- A-lanthanum oxide, O_{i}-Ge_{La}, charge 0, spin 1/2, about C1 symmetry, nucleus: La with 7 O at 2.36 to 2.72 Å, 2.63 Å from the atom with the most spin: HSE06 hybrid DFT (remark: this charge is never the stable one; the isotropic part lacks core polarization) smallest-magnitude principal value of the ¹³⁹La hyperfine tensor -9.04 MHz, lanthanum-139 principal hyperfine constant A2 (second largest in magnitude) -11.0 MHz, eigenvalue of the ¹³⁹La hyperfine interaction tensor with the largest absolute value -13.3 MHz